DFT results

PET-OMat-S (machine-learned potential) predicts that rhombohedral NiBa3O4 (space group R-3c) (-1% uniaxial strain along [0001]) has a volume of 19.1 Å³/atom.

r2SCAN gives trigonal CCrMo (space group P3m1) a volume of 11.2 Å³/atom.

HSE06 predicts that orthorhombic Mo5AlTi (space group Fmm2) has a volume of 15.4 Å³/atom.

r2SCAN predicts that Rb2VCl2Br4 (space group I4/mmm) (spins parallel) has a volume of 30.7 Å³/atom.